zinc-blende AlAs (F-43m), +1.5% biaxial strain in the (001) plane, other dimensions held / GW (G₀W₀@LDA) / calculated smallest direct gap 1.979 eV; vs lab value: unstrained AlAs (cubic, F-43m): smallest direct gap = 2.95 eV